α-cristobalite SiO2(101) with 4.9 single silanols per nm², band of the O-H stretch of weakly hydrogen-bonded OH bonded to Si (the lower in wavenumber of 2 such; one mode per cell) at the reacting site before the step O-SiMe3* + AlMe3 → O-AlMe2* + SiMe4 (earlier: SiMe3(NMe2) binds at O-H and loses NMe2 as HNMe2), 1.6 nm² cell by r2SCAN+rVV10 (remark: not checked against measurements) -> out-of-plane IR intensity per cell 15 km/mol